DFT results

H interstitial at the C54-TiSi2(111)/Si(001) interface, 1.12×10¹⁴ per cm² / HSE06 (remark: an idealized interface; the same calculation in r2SCAN failed its lab check) / energy of an interstitial in bulk Si relative to the main interface site 2.07 eV / energy of an interstitial at the interface relative to the main interface site 0.00 eV / energy of the impurity on an interstitial site within the C54-phase TiSi2 interior, measured from the main interface site 0.86 eV
Sb incorporated on the As sublattice at the Al0.25Ga0.75As-on-GaAs(001) interface, 1.56×10¹⁴ per cm² / HSE06 / ΔE (substituting for As in bulk GaAs, relative to the main interface site) 0.00 eV / energy on the As site in the fourth atomic layer of GaAs relative to the main interface site 0.00 eV / site energy when replacing arsenic in the second atomic layer of GaAs, with the main interface site taken as zero 0.00 eV / ΔE (substituting for As in bulk Al0.25Ga0.75As, relative to the main interface site) 0.07 eV
interstitial oxygen at the interface of Si0.5Ge0.5 grown on (110)-oriented silicon, 1.19×10¹⁴ per cm² / r2SCAN (remark: the alloy is an ordered stand-in) / energy of an interstitial in bulk Si relative to the main interface site 0.19 eV / energy of an interstitial at the interface relative to the main interface site 0.00 eV / E(interstitial in Si0.5Ge0.5 bulk) − E(main interface site) -0.02 eV
interfacial C on Si lattice sites at the Ag(111)/Si(111) contact, 1.95×10¹⁴ per cm² / r2SCAN (remark: an idealized interface; this method failed its lab check) / relative energy E_rel on an interior Si lattice site (main interface site taken as zero) 0.14 eV / energy for Si-site substitution in the sixth atomic plane of Si with respect to the main interfacial site 0.11 eV / energy at the substitutional site in the third Si atomic layer relative to the main interface site 0.00 eV / dopant energy on the Si lattice site in the second Si atomic layer from the interface, relative to the primary interface site 0.19 eV / total energy with the impurity replacing Si in the first atomic layer of Si minus that with it at the main interface site 0.19 eV / energy of an interstitial in bulk Ag relative to the main interface site 2.37 eV
oxygen substituting for phosphorus at the Au(001)/InP(001) interface, 1.43×10¹⁴ per cm² / HSE06 (remark: an idealized interface; the same calculation in r2SCAN failed its lab check on Si and Ge) / ΔE (substituting for P in bulk InP, relative to the main interface site) 0.69 eV / energy on the P site in the fourth atomic layer of InP relative to the main interface site 0.47 eV / site energy when replacing phosphorus in the second atomic layer of InP, with the main interface site taken as zero 0.00 eV
Ti(0001)/4H-SiC(0001) contact with Al substituted for Si at the interface, 3.05×10¹⁴ per cm² / r2SCAN (remark: a lone dopant may differ; an idealized interface; this method failed its lab check on Si and Ge) / E(X_Si, interior of 4H-SiC) − E(X, main interface site) 0.96 eV / relative energy of the substitutional impurity on the Si site in the 5th atomic layer of 4H-SiC (main interface site = 0) 0.56 eV / substitutional site energy on the silicon sublattice, third atomic layer of 4H-SiC, with the main interface site as zero 0.00 eV / ΔE for Si-site substitution in atomic layer 1 of 4H-SiC, referenced to the main interface site 0.21 eV
Ge-for-Ga substitution at the Au/β-Ga2O3 interface, Au(001) on β-Ga2O3(100), 2.83×10¹⁴ per cm² / r2SCAN (remark: a lone dopant may differ; an idealized interface; this method failed its lab check on Si and Ge) / relative energy of a dopant substituting for Ga in bulk beta-Ga2O3 (main interface site = 0) 0.65 eV / E(Ga site, 6th atomic layer of β-Ga2O3) − E(main interface site) 0.70 eV / ΔE(X_Ga, 4th atomic layer of β-Ga2O3) vs. main interface site 0.24 eV / E(X_Ga, first atomic layer of β-Ga2O3) − E(X, main interface site) 0.00 eV
B substituting for Si at the C54-TiSi2(010)/Si(001) interface, 1.35×10¹⁴ per cm² / HSE06 (remark: another sort of site lies lower; the contact is strongly strained; an idealized interface; the same calculation in r2SCAN failed its lab check) / relative energy E_rel on an interior Si lattice site (main interface site taken as zero) 1.20 eV / energy at the substitutional site in the third Si atomic layer relative to the main interface site 0.39 eV / dopant energy on the Si lattice site in the second Si atomic layer from the interface, relative to the primary interface site 0.00 eV / substitutional impurity energy on the Si site in bulk C54-TiSi2, relative to the main interface site 2.22 eV
Zn incorporated on the Ga sublattice at the InAs-on-GaSb(001) interface, 1.33×10¹⁴ per cm² / HSE06 / ΔE (substituting for Ga in bulk GaSb, relative to the main interface site) 0.04 eV / energy on the Ga site in the fourth atomic layer of GaSb relative to the main interface site 0.03 eV / site energy when replacing gallium in the second atomic layer of GaSb, with the main interface site taken as zero 0.00 eV
substitutional Bi impurity (Ge or Si site) at the Ge-on-Si(111) interface, 1.95×10¹⁴ per cm² / r2SCAN / relative energy E_rel on an interior Si lattice site (main interface site taken as zero) -0.01 eV / energy for Si-site substitution in the sixth atomic plane of Si with respect to the main interfacial site 0.00 eV / energy at the substitutional site in the third Si atomic layer relative to the main interface site 0.02 eV / dopant energy on the Si lattice site in the second Si atomic layer from the interface, relative to the primary interface site 0.06 eV / total energy with the impurity replacing Si in the first atomic layer of Si minus that with it at the main interface site 0.00 eV / dopant energy on the Ge lattice site in the second Ge atomic layer from the interface, relative to the primary interface site 0.12 eV
Cl_i at the NiSi0.5Ge0.5(10-1)/Si0.5Ge0.5(111) interface, 1.88×10¹⁴ per cm² / HSE06 (remark: an idealized interface; the same calculation in r2SCAN failed its lab check) / E(interstitial in Si0.5Ge0.5 bulk) − E(main interface site) 2.17 eV / energy of an interstitial at the interface relative to the main interface site 0.00 eV / E(interstitial in NiSi0.5Ge0.5 bulk) − E(main interface site) 3.64 eV
substitutional In impurity (Al or Ga site) at the Al0.25Ga0.75As/GaAs(001) interface, 1.56×10¹⁴ per cm² / HSE06 / ΔE (substituting for Ga in bulk GaAs, relative to the main interface site) 0.03 eV / relative energy when substituting for Ga in the first GaAs atomic layer (main interface site = 0) 0.01 eV / site energy when replacing gallium in the second atomic layer of Al0.25Ga0.75As, with the main interface site taken as zero 0.00 eV / ΔE (substituting for Ga in bulk Al0.25Ga0.75As, relative to the main interface site) 0.00 eV
Ga in place of In at the interface of Au(001) on InP(001), 1.43×10¹⁴ per cm² / HSE06 (remark: an idealized interface; the same calculation in r2SCAN failed its lab check on Si and Ge) / ΔE (substituting for In in bulk InP, relative to the main interface site) 0.01 eV / energy relative to the main interface site (In site, third atomic layer of InP) 0.00 eV
Sn in place of Ge or Si at the interface of Si0.5Ge0.5 on Si(001), 1.69×10¹⁴ per cm² / r2SCAN (remark: the alloy is an ordered stand-in) / relative energy E_rel on an interior Si lattice site (main interface site taken as zero) 0.04 eV / energy for Si-site substitution in the sixth atomic plane of Si with respect to the main interfacial site 0.04 eV / energy at the substitutional site in the third Si atomic layer relative to the main interface site 0.02 eV / total energy with the impurity replacing Si in the first atomic layer of Si minus that with it at the main interface site 0.00 eV / site energy when replacing silicon in the second atomic layer of Si0.5Ge0.5, with the main interface site taken as zero 0.02 eV / site energy when replacing germanium in the second atomic layer of Si0.5Ge0.5, with the main interface site taken as zero 0.00 eV
Ge segregated at the SiO2/Si(110) interface on the Si site, abrupt interface model, 1.59×10¹⁴ per cm² / r2SCAN (remark: energies inside the oxide are probably several eV too high; an idealized interface; this method failed its lab check) / ΔE (substituting for Si in bulk SiO2, relative to the main interface site) 3.84 eV
Bi_Si at the CoSi2/Si(001) interface with 0.5 ML Co, 1.69×10¹⁴ per cm² / r2SCAN (remark: the contact is strongly strained; an idealized interface; this method failed its lab check) / relative energy E_rel on an interior Si lattice site (main interface site taken as zero) 1.05 eV / ΔE (substituting for Si in Si atomic layer 7, with respect to the main interfacial site) 0.94 eV / energy at the substitutional site in the third Si atomic layer relative to the main interface site 0.61 eV / dopant energy on the Si lattice site in the second Si atomic layer from the interface, relative to the primary interface site 0.43 eV / total energy with the impurity replacing Si in the first atomic layer of Si minus that with it at the main interface site 0.33 eV / site energy when replacing silicon in the second atomic layer of CoSi2, with the main interface site taken as zero 0.00 eV
Ga in place of Si at the interface of C54-TiSi2(010) on Si(001), 1.35×10¹⁴ per cm² / r2SCAN (remark: the contact is strongly strained; an idealized interface; this method failed its lab check) / relative energy E_rel on an interior Si lattice site (main interface site taken as zero) 1.18 eV / ΔE (substituting for Si in Si atomic layer 7, with respect to the main interfacial site) 0.99 eV / energy at the substitutional site in the third Si atomic layer relative to the main interface site 0.38 eV / dopant energy on the Si lattice site in the second Si atomic layer from the interface, relative to the primary interface site 0.10 eV / total energy with the impurity replacing Si in the first atomic layer of Si minus that with it at the main interface site 0.00 eV / substitutional impurity energy on the Si site in bulk C54-TiSi2, relative to the main interface site 0.77 eV
Mo in place of Ni at the interface of NiSi0.5Ge0.5(10-1) on Si0.5Ge0.5(111), 1.88×10¹⁴ per cm² / r2SCAN (remark: an idealized interface; this method failed its lab check) / site energy when replacing nickel in the second atomic layer of NiSi0.5Ge0.5, with the main interface site taken as zero 0.00 eV / ΔE (substituting for Ni in bulk NiSi0.5Ge0.5, relative to the main interface site) 0.85 eV
substitutional Mg impurity (Ga or In site) at the In0.25Ga0.75As/GaAs(001) interface, 1.56×10¹⁴ per cm² / r2SCAN / ΔE (substituting for Ga in bulk GaAs, relative to the main interface site) 0.25 eV / energy at the Ga site in the seventh atomic layer of GaAs relative to the main interface site 0.24 eV / energy relative to the main interface site (Ga site, third atomic layer of GaAs) 0.19 eV / relative energy when substituting for Ga in the first GaAs atomic layer (main interface site = 0) 0.17 eV / site energy when replacing indium in the second atomic layer of In0.25Ga0.75As, with the main interface site taken as zero 0.23 eV / site energy when replacing gallium in the second atomic layer of In0.25Ga0.75As, with the main interface site taken as zero 0.00 eV
lead substituted for germanium or silicon at the interface of Si0.75Ge0.25 grown on Si(110), 1.19×10¹⁴ per cm² / r2SCAN (remark: the alloy is an ordered stand-in) / relative energy E_rel on an interior Si lattice site (main interface site taken as zero) 0.02 eV / energy on the substitutional site in the fifth atomic layer of Si relative to the main interface site 0.03 eV / energy at the substitutional site in the third Si atomic layer relative to the main interface site 0.01 eV / dopant energy on the Si lattice site in the second Si atomic layer from the interface, relative to the primary interface site 0.01 eV / total energy with the impurity replacing Si in the first atomic layer of Si minus that with it at the main interface site 0.00 eV / relative energy when substituting for Si in the first Si0.75Ge0.25 atomic layer (main interface site = 0) 0.01 eV
B in place of Si at the interface of CoSi2(111) on Si(111), type A, 1.95×10¹⁴ per cm² / HSE06 (remark: another sort of site lies lower; a nearly equal site gives another shift; the contact is strongly strained; a lone dopant may differ; an idealized interface; the same calculation in r2SCAN failed its lab check) / relative energy E_rel on an interior Si lattice site (main interface site taken as zero) 0.59 eV / energy at the substitutional site in the third Si atomic layer relative to the main interface site 0.00 eV / dopant energy on the Si lattice site in the second Si atomic layer from the interface, relative to the primary interface site -0.03 eV / ΔE (substituting for Si in bulk CoSi2, relative to the main interface site) 0.84 eV
Si(111)/ZrSi(001) heterointerface with B atoms occupying Si sites, 1.95×10¹⁴ per cm² / r2SCAN (remark: a nearly equal site gives another shift; the contact is strongly strained; a lone dopant may differ; an idealized interface; this method failed its lab check) / ΔE (substituting for Si in bulk ZrSi, relative to the main interface site) 0.53 eV
Cl_i at the SiO2/Si(001) interface (abrupt interface model), 1.69×10¹⁴ per cm² / HSE06 (remark: another sort of site lies lower; a nearly equal site gives another shift; this method puts another site lower; energies inside the insulator are largely the cost of charging the slab; an idealized interface; this method failed its lab check) / energy of an interstitial in bulk Si relative to the main interface site 1.32 eV / relative total energy with the impurity replacing an interfacial O atom, main interface site as zero -1.43 eV / energy of an interstitial at the interface relative to the main interface site -0.06 eV
interstitial chlorine atom at the interface of InAs grown on (001)-oriented GaSb, 1.33×10¹⁴ per cm² / HSE06 / energy of an interstitial at the interface relative to the main interface site 0.00 eV
Sb in place of Ge or Si at the interface of Si0.5Ge0.5 on Si(111), 1.95×10¹⁴ per cm² / r2SCAN (remark: the alloy is an ordered stand-in) / ΔE (substituting for Ge in bulk Si0.5Ge0.5, relative to the main interface site) 0.07 eV
Si(111)/Y3Si5(0001) heterointerface with Al atoms occupying Si sites, 1.3×10¹⁴ per cm² / r2SCAN (remark: an idealized interface; this method failed its lab check) / relative energy E_rel on an interior Si lattice site (main interface site taken as zero) 0.91 eV / energy for Si-site substitution in the sixth atomic plane of Si with respect to the main interfacial site 0.74 eV / energy at the substitutional site in the third Si atomic layer relative to the main interface site 0.44 eV / dopant energy on the Si lattice site in the second Si atomic layer from the interface, relative to the primary interface site 0.00 eV / total energy with the impurity replacing Si in the first atomic layer of Si minus that with it at the main interface site 0.42 eV / site energy when replacing silicon in the second atomic layer of Y3Si5, with the main interface site taken as zero 0.11 eV
gallium replacing germanium or silicon at the interface between the Ge layer and the Si0.25Ge0.75(001) substrate, 1.59×10¹⁴ per cm² / HSE06 (remark: the alloy is an ordered stand-in) / ΔE (substituting for Si in bulk Si0.25Ge0.75, relative to the main interface site) 0.10 eV / total energy with the impurity replacing Ge in the first atomic layer of Ge minus that with it at the main interface site 0.01 eV / dopant energy on the Ge lattice site in the second Ge atomic layer from the interface, relative to the primary interface site 0.00 eV / relative energy E_rel on an interior Ge lattice site (main interface site taken as zero) -0.04 eV
Ge(111)/NiGe(101) heterointerface with S atoms occupying Ge sites, 1.79×10¹⁴ per cm² / r2SCAN (remark: an idealized interface; this method failed its lab check) / relative energy when substituting for Ge in the first NiGe atomic layer (main interface site = 0) 0.00 eV / ΔE (substituting for Ge in bulk NiGe, relative to the main interface site) 1.42 eV
interstitial oxygen at the interface of Si0.75Ge0.25 grown on (001)-oriented silicon, 1.69×10¹⁴ per cm² / HSE06 (remark: the alloy is an ordered stand-in; a nearly equal site gives another shift) / energy of an interstitial in bulk Si relative to the main interface site 0.05 eV / energy of an interstitial at the interface relative to the main interface site 0.00 eV / E(interstitial in Si0.75Ge0.25 bulk) − E(main interface site) -0.02 eV
In replacing Si at the interface between C49-TiSi2(021) and Si(110), 1.19×10¹⁴ per cm² / HSE06 (remark: the contact is strongly strained; a lone dopant may differ; an idealized interface; the same calculation in r2SCAN failed its lab check) / relative energy E_rel on an interior Si lattice site (main interface site taken as zero) 1.72 eV / energy at the substitutional site in the third Si atomic layer relative to the main interface site 1.16 eV / total energy with the impurity replacing Si in the first atomic layer of Si minus that with it at the main interface site 0.00 eV / ΔE(X_Si, bulk C49-TiSi2), referenced to the main interface site 1.16 eV
Cl as an interstitial at the interface of C49-TiSi2(010) on Si(001), 1.69×10¹⁴ per cm² / r2SCAN (remark: another sort of site lies lower; the contact is strongly strained; a lone dopant may differ; an idealized interface; this method failed its lab check) / energy of an interstitial in bulk Si relative to the main interface site 3.38 eV / energy of an interstitial at the interface relative to the main interface site 0.00 eV / substitutional site energy on the Si site in the first atomic layer of C49-TiSi2, relative to the main interface site -0.79 eV / energy cost of moving the impurity from the main interface site to an interstitial site in bulk C49-TiSi2 6.84 eV / ΔE(X_Si, bulk C49-TiSi2), referenced to the main interface site 2.94 eV
substitutional Be impurity (Al or In site) at the In0.5Al0.5As/InP(001) interface, 1.43×10¹⁴ per cm² / HSE06 / ΔE (substituting for In in bulk InP, relative to the main interface site) 0.18 eV / relative energy when substituting for In in the first InP atomic layer (main interface site = 0) 0.06 eV / site energy when replacing aluminum in the second atomic layer of In0.5Al0.5As, with the main interface site taken as zero 0.00 eV / ΔE (substituting for Al in bulk In0.5Al0.5As, relative to the main interface site) 0.03 eV